compound & symmetry & case & theory & remark & result \\
\hline
Zn$_{2}$HgTe$_{3}$ & Imm2, #44 & (010) surface plane, 13.2 Å thick film & HSE06 & - & specific surface energy 0.26 J/m^2 \\
BiPdBaSb & P2$_{1}$/m, #11 & neutral barium vacancy (V$_{Ba}$), 32-atom host supercell, chemical potentials taken from the elemental phases & MACE-MPA-0 (machine-learned potential) & - & formation energy E$_{f}$ 3.17 eV \\
UPS & P4/nmm & (100) surface, 5.6 Å film & PBEsol+SOC & - & mean density of states in a window of roughly ±0.2 eV centred on E$_{F}$ 1.634 states/eV per atom; highest spin magnetic moment among all atomic sites 1.680 μ_B; maximum absolute local orbital moment 1.807 μ_B \\
W$_{2}$Ti$_{2}$C$_{3}$ & C2/m, #12 & (001) surface plane, 10.3 Å thick film & r²SCAN+SOC & doubtful: it includes the strain energy of another functional's geometry & specific surface energy 2.74 J/m^2 \\
SrCa2In2Ge & Cmcm & neutral In vacancy, 36-atom cell & r2SCAN & - & maximum displacement of a host atom from its unrelaxed position 0.210 Å \\
HfAgYS$_{4}$ & Imma, #74 & neutral sulfur on the hafnium site (S$_{Hf}$), 28-atom host supercell, chemical potentials taken from the elemental phases & TPSS & doubtful: it includes the strain energy of another functional's geometry & formation energy E$_{f}$ 7.30 eV \\
Cs3KIn6 & I-4m2 & - & HSE06 & - & computed bandgap energy 0.36 eV \\
V$_{4}$MgS$_{8}$ & F-43m, #216 & (001) surface plane, 14.6 Å thick film & PET-OMat-S+D3(BJ) (machine-learned potential) & - & specific surface energy 0.57 J/m^2 \\
Sc$_{4}$TeSe & Cmcm, #63 & - & HSE06 & - & mean density of states in a window of roughly ±0.4 eV centred on E$_{F}$ 0.637 states/eV per atom; mixing enthalpy with respect to I4/mmm Sc$_{2}$Te and I4/mmm Sc$_{2}$Se 23.91 meV/atom \\
Hf$_{6}$TeS & I222, #23 & - & AM05 & - & mean density of states in a window of roughly ±0.4 eV centred on E$_{F}$ 0.749 states/eV per atom \\
Zr$_{2}$HfSTe$_{5}$ & Cm, #8 & - & rev-vdW-DF2 & - & formation energy -1.00 eV atom⁻¹ \\
TaZrHfSe$_{6}$ & Cm, #8 & - & rVV10 & - & computed bandgap energy 0.00 eV \\